Simulation summary

* single Ni impurity atom in a borosilicate glass of composition four B to 15 Si, q = +2, midgap Fermi level, mean over the most stable site in each supercell: PBEsol on r2SCAN geometries (remark: not checked against measurements; the glass is a bond-switching model) heat of solution relative to bulk Ni 5.37 eV, solution energy with a gas-phase Ni atom as reference -0.09 eV
* Ga1 Sb1 [F-43m, No. 216], interstitial hydrogen at the 30° Shockley partial with an gallium core, Burgers vector 1/6⟨112⟩, line along ⟨110⟩, glide plane (111), core structure: glide set, with its core atoms paired along the line, one defect per 17.3 Å of line: dielectric-dependent r2SCAN hybrid on r2SCAN geometries (remark: the same calculation in r2SCAN missed its lab check in Si; includes the potential of a charged line, which depends on the cell; an electronic state is unsure) binding energy to the dislocation in charge state +1 (positive = attractive) 1.35 eV
* diamond-cubic Ge [Fd-3m], Ru on Ge's site, at the measured lattice, charge -1, spin 1/2, about C3v symmetry, nucleus: Ge with 4 Ge at 2.44 to 2.45 Å, 10.16 Å from the atom with the most spin, mean of 3 alike: HSE06 hybrid DFT (remark: sensitive to the k-mesh; the isotropic part lacks core polarization) a_iso(⁷³Ge) -9.81 MHz, b(⁷³Ge) (hyperfine tensor with A∥ = a + 2b) -0.27 MHz
* MgSiO3 in the amorphous state, reaction Si-O + HBr → Si-Br + H-O of one molecule with one Si-O bond, for one 1.64 Å Si–O bond chosen for a low-energy transition state, attacked Si bonded to 4 O, leaving O bonded to 2 Si and 1 Mg at 124° and 130° to that bond: transition-state theory on r2SCAN+rVV10 (remark: not checked against measurements; a learned potential made the glass; other bonds change too; may be several orders of magnitude too high; the search is unsure in glasses with a metal; includes the molecule's move from another atom, where it may react more easily; rough, as the saddle's unstable mode wasn't resolved; no tunnelling or back reaction) log10 of the reaction rate constant k in s⁻¹ at 25 °C, starting from the molecular precursor state beside the bond -4.5
* Au [Fm-3m, No. 225], substitutional Si solute on the Au site at a coherent (111) twin boundary, bulk site taken as the zero of energy: RPBE on rescaled r2SCAN geometries (VASP) (remark: not checked against measurements) site energy ΔE in a hexagonal (ABA) stacking environment, 0.0 Å from the central plane of the planar defect -0.017 eV, site energy ΔE in a cubic (ABC) stacking environment, 2.4 Å from the central plane of the planar defect -0.009 eV
* In-Zn-O in the amorphous phase (In:Zn at. ratio 1:3), Zn atom (bonded to 4 O; 2.38 Å from the defect) at an O vacancy (charge +2; the missing O was bonded to 4 Zn; nearest metals Zn at 2.2 Å, Zn at 2.4 Å, Zn at 2.5 Å, Zn at 2.8 Å and Zn at 3.5 Å): HSE06 on r2SCAN geometries (remark: such values missed their lab check; a learned potential made the glass) electric quadrupole interaction constant C_Q(⁶⁷Zn) 46.8 MHz
* hydroxylated alpha-Al2O3 (0001) carrying 15.3 × 10¹⁴ bridging OH/cm², band of the antisymmetric Si-C stretch of CH3 bonded to Si (mixed with the Al-O stretch of OH bonded to two Al; rock of CH3 bonded to Si; 2 modes per cell) at the reacting site before the step O-SiMe3* + ZnEt2 → O-ZnEt* + SiMe3Et (earlier: SiMe3(NMe2) binds at O-H and loses NMe2 as HNMe2), cell area 1.4 nm²: rev-vdW-DF2 (remark: such values missed their lab check in r2SCAN+rVV10) intensity-weighted ⟨ν̃_harm⟩ 648 cm-1
* low-k organosilicate glass (SiCOH) with a 1:3 CH3:Si ratio (Si30C10O55H30 supercell), reaction Si-CH3 + HBr → Si-Br + CH4 of one molecule with one Si-CH3 bond, for one 1.84 Å Si–C bond selected for low product energy, attacked Si coordinated by 3 O and 1 C, leaving C by 3 H and 1 Si, at 111°, 111° and 111° to the breaking bond: PBE0-D3(BJ) on r2SCAN+rVV10 geometries (remark: the same calculation in r2SCAN+rVV10 missed its lab check on reaction energies; the glass is a bond-switching model) E(reacted glass) + E(gas-phase by-product) − E(pristine glass) − E(gas-phase reactant) -0.99 eV
* the gas-phase reaction Cu(OH) → Cu + OH: a collision-limit estimate on CCSD(T)//PBE0-D3(BJ) (remark: not checked against measurements; a large T1 diagnostic; the program warned about an electronic state) log10 of the upper-bound first-order rate constant (s⁻¹) in the high-pressure limit at 200 °C -19.4, log10 of the upper-bound first-order rate constant (s⁻¹) in the high-pressure limit at 300 °C -13.3, log10 of the upper-bound first-order rate constant (s⁻¹) in the high-pressure limit at 400 °C -9.0
* C1 W1 [P-6m2, No. 187], substitutional cadmium impurity at the tungsten site (CdW): r2SCAN meta-GGA Bader charge on Cd 0.68 e, μ(Cd) 0 μB, trace of the relaxation volume tensor 4.4 Å³, minimum Cd-C distance 2.35 Å, minimum Cd-W distance 2.81 Å
* GaMe3 adsorbed on GaAs(110), with one OH on each top Ga and one H on each top As, associative (non-dissociative) adsorption at 0.74 nm⁻²: ωB97M-V//r2SCAN+rVV10 (remark: not checked against measurements; the surface is metastable, as it has a lower form; at best metastable, as a reacted form is lower in r2SCAN+rVV10) ΔE_ads (negative means binding) -1.07 eV
* gas-phase reaction SiCl2(tetrahydrofuran) + e⁻ → SiCl2⁻ + tetrahydrofuran⁺ + e⁻, thf: tetrahydrofuran: CCSD(T)//ωB97X-D3(BJ) (remark: not checked against measurements) minimum energy thermochemically required for the reaction at 0 K 9.06 eV
* aqueous [Pb(C2H7NO)(OH)]⁺ ion, distorted trigonal pyramidal, singlet, ligand bound by 1 alcohol OH and 1 amine N, protonated at coordinated alcohol O; ligand, in any protonation state: ethanolamine: ωB97M-V/SMD//B3LYP-D4 with no outer waters Wiberg bond order of the Pb–N(amine) bond 0.38, Wiberg bond order from lead to the ligand's alcohol OH 0.24, Wiberg index W_Pb–OH 0.62
* C1 N1 Ti2 [I4_1/amd, No. 141], vacancy-mediated migration of indium, ordered compound, not a random alloy, X_Ti–V_Ti pair (X = migrating atom): PBEsol on r2SCAN geometries (remark: the same calculation in r2SCAN missed its lab check) Ea for diffusion at constant cv 4.22 eV
* Al3 Ni2 [P-3m1, No. 164], vacancy-mediated migration of ruthenium, substituting for Ni, as a complex with a vacant Ni site: optB86b-vdW on r2SCAN geometries (remark: the same calculation in r2SCAN missed its lab check; the whole cell distorts, so it may depend on the cell's size) Ea for diffusion at constant cv 2.46 eV
* the aqueous cleavage of the Si-Ge bond of SiH-Ge at a corner of a ten-atom cage cut from silicon and capped with H, as on a (111) face, with Si elsewhere (a cluster model of SiGe) by F⁻, 3 further explicit waters, etchant at 1 mol/L, associative path: LC-ωPBE-D3(BJ)/SMD//B3LYP-D4 (remark: this method missed its lab check; ωB97M-V's barriers for Ge and SiGe are far above those from measured etch rates) effective activation Gibbs energy at 25 °C (maximum rise above the lowest preceding minimum, reactants included) 114.2 kJ/mol, common logarithm of the transition-state theory (TST) rate per bond per second in 1 molar etchant at 25 °C -7.2
* Ga-Zn-O in the amorphous phase (Ga:Zn at. ratio 1:2), Ga atom (bonded to 4 O; 3.59 Å from the defect) at an O vacancy with one H 2.6 Å away (charge -1; as H on metal; the missing O was bonded to 4 Zn; the metals nearest to the vacant site are Zn at 1.5 Å, Zn at 1.6 Å, Zn at 1.8 Å, Zn at 2.1 Å and Zn at 3.5 Å): r2SCAN meta-GGA (remark: such values missed their lab check; a learned potential made the glass; metals trap two of the electrons, and in HSE06 such forms are almost never as stable as charge +1) ⁷¹Ga quadrupolar coupling constant C_Q 10.3 MHz, EFG asymmetry parameter η 0.44
* (2×1)-reconstructed Si0.5Ge0.5(100) surface with each dimer atom capped by a single H, band of the bend of GeH bonded to three Si (2 modes per cell) at the reacting site before the step Si-H* + Hf(NEtMe)4 → Si-Hf(NEtMe)3* + HNEtMe, cell area 1.2 nm²: DFT (PBEsol) (remark: one random arrangement of the alloy) intensity-weighted ⟨ν̃_harm⟩ 541 cm-1
* amorphous Ga-Zn oxide (Ga:Zn = 2:1), O atom (bonded to 3 Ga; to 2 Ga and 1 Zn without the defect; 3.98 Å from the defect) at an O vacancy (charge 0; the missing O was bonded to 2 Ga and 1 Zn; nearest metals Ga at 1.4 Å, Ga at 1.6 Å, Zn at 2.4 Å, Ga at 3.1 Å and Ga at 3.3 Å): r2SCAN meta-GGA (remark: not checked against measurements; a learned potential made the glass; with the core hole its sign may differ) initial-state O 1s core-level binding energy shift relative to the O average in the defect-free film 0.45 eV, initial-state contribution to the O 1s binding energy shift, referenced to the same atom with no defect present -0.43 eV
* bare Mo(110) slab, C atom (in C10H9Ni; bonded to H and 2 C, and to 3 Mo of the surface) of reacted NiCp2 (split into C10H9Ni (on Mo) and H (on Mo)), adsorbed at an areal density of 0.89/nm²: RPBE ΔSCF on r2SCAN+rVV10 geometries (remark: not checked against measurements; other products may be lower) work-function-corrected C 1s binding energy shift vs. C with 4 bonded H neighbours in CH4 vapour (Φ of the adsorbate-free surface added) -1.88 eV
* 4H-SiC [P6_3mc, No. 186], chlorine-phosphorus pair (ClC–PSi), 4H polytype, charge +2, Cs symmetry, local vibrational mode: the 3rd highest of 3, mostly of atoms other than the defect's P, in a phonon gap: PBEsol at r2SCAN's lattice (remark: its lab check passed, but had no case like this) wave number within the harmonic approximation 661 cm-1
* Ru1 Si1 [Pm-3m, No. 221], stretched equally in all directions within (100), thickness unconstrained: r2SCAN meta-GGA (remark: past the first instability in r2SCAN) interatomic distance of the Ru-Ru neighbours stretched most by the load at 8% biaxial strain 3.146 Å, interatomic distance of the Ru-Ru neighbours stretched most by the load at 10% biaxial strain 3.204 Å, interatomic distance of the Ru-Ru neighbours stretched most by the load at 12% biaxial strain 3.263 Å, interatomic distance of the Ru-Ru neighbours stretched most by the load at 14% biaxial strain 3.321 Å, interatomic distance of the Ru-Ru neighbours stretched most by the load at 16% biaxial strain 3.379 Å
* In-Ga-O in the amorphous phase (In:Ga at. ratio 1:2), Ga atom (bonded to 4 O; 3.57 Å from the defect) at interstitial H (charge -1; as H on metal; nearest metals Ga at 1.8 Å, In at 2.0 Å, In at 2.7 Å, Ga at 3.2 Å and In at 3.4 Å): LAK on r2SCAN geometries (remark: such values missed their lab check; a learned potential made the glass; usually not the lowest form at this charge) ⁷¹Ga quadrupolar coupling constant C_Q 16.2 MHz
* Al,W-codoped polar orthorhombic ZrO2 (Pca2₁) with 6.25% Al and 3.12% W on the cation sites, zero external stress, single Zr29Al2WO64 SQS cell, concerted ferroelectric switching via tetragonal geometry: r2SCAN meta-GGA (remark: not checked against measurements; the tetragonal structure is distorted) barrier height for polarization switching 24.7 meV per formula unit, energy difference between the reversed and initial states at fixed dopant positions 14.2 meV per formula unit, switched charge density along c divided by two (Ps) 40.8 μC/cm2
* B2 Nb1 [P6/mmm, No. 191], hydrogen at an interstitial site (H(i)), most favorable position, H 1-fold coordinated by B, with respect to H in gaseous H2: PBEsol on rescaled r2SCAN geometries (remark: not checked against measurements; the real crystal is probably full of vacancies, unlike this ideal one) dissolution energy neglecting zero-point vibrations 2.10 eV, ZPE-corrected solution energy (ZPE from r2SCAN) 2.20 eV
* In-Zn-O in the amorphous phase (In:Zn at. ratio 1:5), Zn atom (bonded to 4 O; to 5 O without the defect; 3.90 Å from the defect) at interstitial H (charge -1; as H on metal; nearest metals Zn at 1.7 Å, Zn at 1.7 Å, Zn at 2.6 Å, In at 2.6 Å and In at 3.3 Å): r2SCAN meta-GGA (remark: not checked against measurements; a learned potential made the glass; usually not the lowest form at this charge; without the cell's charged background, about 0.2 eV higher per unit of positive charge; with the core hole its sign may differ) initial-state Zn 1s core-level binding energy shift relative to the Zn average in the defect-free film -0.42 eV, initial-state contribution to the Zn 1s binding energy shift, referenced to the same atom with no defect present 0.08 eV
* Al1 Os1 [Pm-3m, No. 221], substitutional copper impurity at the aluminum site (CuAl): r2SCAN meta-GGA Bader charge on Cu 0.18 e, μ(Cu) 0 μB, trace of the relaxation volume tensor -1.6 Å³, minimum Cu-Os distance 2.56 Å, minimum Cu-Al distance 3.00 Å
* O vacancy near the interface of amorphous Al2O3 on monolayer WSe2, a-Al2O3 side, 5.5 Å from interface 2, site with 3 Al nearest neighbors: HSE06+D3(BJ) (remark: one site in one model; includes a wider rearrangement of the stack; an unsure charge correction; a lower structure may be missing; this method missed its lab check) effective correlation energy U_eff at charge state +1 -1.26 eV
* AlAs [F-43m], Mg on Al's site at the Al core of the 30° Shockley partial, Burgers vector 1/6⟨112⟩, line along ⟨110⟩, glide plane (111), core structure: glide set, with its core atoms paired along the line, one defect per 16.1 Å of line: r2SCAN meta-GGA (remark: this method missed its lab check in Si; includes the potential of a charged line, which depends on the cell) segregation energy to the dislocation with EF at VBM + 0.69 eV, sign chosen so that positive means attraction 0.96 eV, segregation energy to the dislocation with EF at VBM + 1.4 eV, sign chosen so that positive means attraction 0.16 eV
* ring opening of SiH2(SiH2)4 (an amorphous Si cluster model) by OH⁻ in aqueous solution at the Si-Si bond of SiH2-SiH2, 3 added explicit waters, c(etchant) = 1 mol/L, along the associative path: DLPNO-CCSD(T)/CBS//B3LYP-D4 plus ωB97M-V/SMD solvation (remark: this method missed its lab check) G(product complex) − G(separated reactants) at 25 °C -80.1 kJ/mol
* gaseous Fe(chd)(CO)3⁻, doublet, rearranged, anion of: tricarbonyl(1,3-cyclohexadiene)iron: ωB97X-D3(BJ) net atomic charge of iron in the Hirshfeld scheme -0.06 e, net Hirshfeld spin population at the Fe site 0.99
* LaF3(0001) facet, ligand transfer F* + SOCl2 → Cl* + SOFCl, which hands Cl to a top La atom (originally bonded to 9 F), 1.33 nm² surface cell: r2SCAN+rVV10 Bader charge of the reacting F atom in the activated complex -0.65 e, Bader charge of the reacting S atom in the activated complex 1.96 e, Bader charge of the reacting Cl atom in the activated complex -0.66 e